[ωB97X-D3(BJ)] gas-phase protolysis Sc(Me-amd)Cp2 + HCOOH → Sc(Me-amd)(HCOO)Cp + CpH, Me-amd: N,N'-dimethylacetamidinate: bond length r(Sc–C) (reactant 1, reacting bond) = 2.47 Å, Sc–C Mayer bond order in the first reactant (reacting bond) = 1.74, q(Sc) (Hirshfeld, reactant 1) = 0.42 e, d(H–O) of the reacting bond in the second reactant = 0.97 Å, Mayer bond order of the second reactant's reacting hydrogen–oxygen bond = 0.95